Compound & Symmetry & Case & Functional & Remark & Result \\
\hline
tetragonal Au2 Ba1 Mg2 & I4/mmm & Ag$_{Au}$ defect, 1 in every 10 substituted & HSE & - & density of states within about 0.4 eV of the Fermi level 0.441 states/eV per atom \\
V12Zn3HgN2 & I4mm & - & r²SCAN & - & density of states within about 0.4 eV of the Fermi level 0.784 states/eV per atom; energy of mixing from V6Zn2N and V6Hg2N in the P4/mmm structure -4.566 meV/atom \\
tetragonal Al1 Co2 Ga1 Mn2 Ti2 & P-4m2 & - & r²SCAN & doubtful & density of states within about 0.4 eV of the Fermi level 0.782 states/eV per atom; spin polarisation near the Fermi level -33.69 %; largest spin moment on one atom 3.603 μB \\
Rb2LaBiSe4 & P2/m & Ge substituting for Bi, 1 in 4 & HSE & - & lattice constant a 7.538 Å; lattice constant b 4.355 Å; lattice constant c 8.368 Å; mean distance from the doped site to its 6 nearest neighbours 2.787 Å; change in volume per atom -1.524 % \\